{"formula": "HfO2", "sg": "P42/nmc", "case": "+1.6% uniaxial strain along [110], other dimensions held", "xc": "DFT-PBEsol", "applied uniaxial stress (σ > 0 for tension) [GPa]": 7.896}
{"formula": "Hf3Pt2NiAl3", "sg": "P-62m", "case": "+1.6% uniaxial strain along [0001]", "xc": "MS-PBEl", "remark": "doubtful: the k-mesh, or the interpolation on it, may be too coarse", "applied uniaxial stress (σ > 0 for tension) [GPa]": 0.762}
{"formula": "triclinic C10H18Br2N4S2Sn", "sg": "P-1", "case": "+2.4% uniaxial strain along [010]", "xc": "rVV10", "applied uniaxial stress (σ > 0 for tension) [GPa]": 0.535}
{"formula": "Bi-IV", "sg": "Cmce", "case": "+4.5% uniaxial strain along [001], other dimensions held", "xc": "DFT-PBEsol", "applied uniaxial stress (σ > 0 for tension) [GPa]": 3.225}
{"formula": "triclinic Sb4Te4Se3S", "sg": "P1", "case": "-3% uniaxial strain along [010]", "xc": "DFT-r2SCAN", "applied uniaxial stress (σ > 0 for tension) [GPa]": -0.912}
{"formula": "TiTeSe2", "sg": "Pm", "case": "+3.6% uniaxial strain along [100], other dimensions held", "xc": "r²SCAN+D3(BJ)", "applied uniaxial stress (σ > 0 for tension) [GPa]": 3.159}